CuAu-I ordered InGaAs2 (space group P-4m2), Si on Ga's site next to a vacancy of In, an ordered alloy, in its lowest form at each charge by DD-r2SCAN (remark: not checked against measurements) -> lowest principal elastic dipole moment at charge 0 (positive sign: defect expands the lattice) -14.9 eV, intermediate eigenvalue of the elastic dipole tensor in charge state 0 (positive for lattice expansion) -12.7 eV, P_1 in the 0 charge state (elastic dipole principal values ordered P_1 ≥ P_2 ≥ P_3, positive for dilatation of the crystal) -5.4 eV
diamond cubic silicon, substitutional vanadium atom by DD-RSH-CAM (remark: this method missed its lab check) -> lowest thermodynamically stable charge state -1 e
RuHF4 adsorbed on Ru(0001) by rev-vdW-DF2 -> nearest-neighbor distance from adsorbate Ru to surface Ru 2.44 Å, shortest adsorbate-to-substrate F–Ru bond distance 2.10 Å, shortest adsorbate-to-substrate H–Ru bond distance 1.86 Å, max. Ru-F bond length (adsorbate) 2.13 Å, Ru–H bond length in the adsorbate 1.70 Å
RuCp2 adsorbed on amorphous Si2N2O with 1.7 NH2, 3.4 OH and 3.4 NH per nm², coverage 0.85 per nm², intact by r2SCAN+rVV10 (remark: one small patch, and a learned potential made the glass; the surface is metastable, as it has a lower form) -> adsorbate net charge from Bader analysis 0.05 e, change in vacuum level on adsorption -0.43 eV
gaseous CuCl2⁻, singlet, anion of: copper dichloride by ωB97X-D3(BJ) -> distance from central Cu to ligand Cl 2.145 Å, Cl–Cu–Cl angle 180 degrees
reaction of adsorbed NH3 with adsorbed I to give adsorbed NH2 and HI on the Si-terminated hexagonal MoSi2(10-11) surface by rev-vdW-DF2 -> N–H distance in the transition state, breaking bond 1.57 Å, H···I distance in the TS geometry (bond making) 1.77 Å, ν_imag of the transition state (magnitude, slab frozen) 514 cm^-1, q_Bader(ads) at the TS -0.67 e, zero-point vibrational energy correction to the forward reaction barrier -0.21 eV
Si(100)-(2×1):H with one H per dimer atom versus amorphous SiO2 with 4.1 OH nm⁻², initial uptake of (tert-butyl)phosphine with no inhibitor, precursor at 10 Pa by transition-state theory on optB88-vdW//r2SCAN+rVV10 (no better than guessing on published processes) (remark: r2SCAN+rVV10 missed its lab check on sticking probabilities; first steps on ideal surfaces, not a film's selectivity; one patch of a glass that a learned potential made; the limits are for a further step that takes 1 s or no time; the slab has a lower form; this approach missed its lab check on selectivity; uptake on SiO2 may be too low) -> lower bound on log10 of the uptake rate on hydrogen-terminated silicon relative to SiO2 at 400 °C 4.7, lower bound on log10 of the uptake rate on hydrogen-terminated silicon relative to SiO2 at 500 °C 2.5, lower bound on log10 of the uptake rate on hydrogen-terminated silicon relative to SiO2 at 600 °C 2.9, upper bound of log₁₀ of the uptake rate on hydrogen-terminated silicon relative to SiO2 at 400 °C 9.1, upper bound of log₁₀ of the uptake rate on hydrogen-terminated silicon relative to SiO2 at 500 °C 8.1, upper bound of log₁₀ of the uptake rate on hydrogen-terminated silicon relative to SiO2 at 600 °C 7.3
amorphous In-Zn-O with In:Zn = 1:3, O atom (bonded to 5 Zn; to 4 Zn without the defect; 3.75 Å from the defect) at interstitial H (charge -1; as a hydroxyl; nearest metals Zn at 2.2 Å, Zn at 2.4 Å, Zn at 2.4 Å, Zn at 2.4 Å and Zn at 2.4 Å) by HSE06 on r2SCAN geometries (remark: such values missed their lab check; a learned potential made the glass; it may ionize in a larger cell; metals trap two of the electrons, and in HSE06 such forms are almost never as stable as charge +1) -> C_Q (e²qQ/h) of ¹⁷O 2.67 MHz
beta-Mn-type Al2Mo3C, r2SCAN structure by r2SCAN with spin–orbit coupling + Boltzmann transport with a constant mean free path (remark: the same calculation in r2SCAN missed its lab check) -> effective carrier density derived from the magnitude of the averaged Hall coefficient at 295 K 0.778 ×10²² cm⁻³, ratio of Hall mobility to mean free path (in nm) at 295 K 3.28 cm²/Vs
PdHf2 (space group I4/mmm), r2SCAN structure by r2SCAN + Boltzmann transport with a constant mean free path (remark: this method missed its lab check) -> effective carrier density derived from the magnitude of the averaged Hall coefficient at 295 K 4.60 ×10²² cm⁻³, ratio of Hall mobility to mean free path (in nm) at 295 K 1.12 cm²/Vs
sapphire (aluminium oxide), complex of a substitutional carbon impurity at the oxygen site and an oxygen vacancy defect (C_{O}–Vac_{O}), charge -1, spin 1/2, about C1 symmetry, nucleus: C with 4 Al at 1.85 to 1.91 Å, part of the defect, 4.03 Å from the atom with the most spin by DD-PBE0 on HSE06 geometries -> isotropic HFCC for ¹³C 48.8 MHz, b(¹³C) (where A∥ = a + 2b) 18.9 MHz, Voronoi spin population of the atom 0.194 electrons
gaseous Co(MeCp)2, name: bis(methylcyclopentadienyl)cobalt by PBE0-D3(BJ)//ωB97X-D3(BJ) (remark: the double hybrid and the other functionals disagree) -> ionisation energy (vertical) 5.45 eV, IE_ad 5.25 eV
W(110) (clean surface), Mo(CO)6 adsorbed on a full inhibitor layer of trimethoxy(propyl)silane (bound by Si(nPr)(OMe)3 → SiC5H13O2* + CH2O* + ½ H2; 2.0 per nm²), less one molecule per cell,, 1.48 nm² cell by transition-state theory on optB88-vdW//r2SCAN+rVV10 (remark: not checked against measurements; the reference layer relaxed to a lower form; with estimated vibrations) -> Arrhenius parameter E_a of molecular desorption at 250 °C 0.92 eV, log10(k_des/s⁻¹) for molecular desorption at 150 °C 8.5, log10(k_des/s⁻¹) for molecular desorption at 250 °C 10.6, log10(k_des/s⁻¹) for molecular desorption at 350 °C 12.0
cation–anion codoped Pca2₁ HfO2 (La on 3.12% of cation sites, F on 1.56% of anion sites), stress-free, one quasi-random Hf31LaO63F cell, uniform polarization reversal with oxygen crossing the cation planes, through Pbcm by HSE06 on r2SCAN+rVV10 geometries (remark: not checked against measurements) -> switching barrier E_b 188.5 meV per formula unit
reaction Sc(cyclo[CCHCHCHCH])CpCl* → ScCpCl* + cyclo[CCHCHCHCH]* on Al/Sc-terminated Al3Sc(111) by r2SCAN+rVV10//rev-vdW-DF2 (remark: this method puts whole depositions too far uphill) -> surface reaction energy ΔE, each adsorbate in its own cell 0.19 eV
zinc-blende indium(III) arsenide (space group F-43m), substitutional iron impurity at the indium site (Fe_{In}), neutral, 5 unpaired electrons by DFT (PBEsol) -> nearest-neighbor Fe–As distance (4 As atoms) 2.41 Å